AsHgP (R3m, No. 160) | r²SCAN+rVV10 | density 6.85 g/cm³ | energy above competing phases 63 meV/atom | cohesive energy 2.39 eV/atom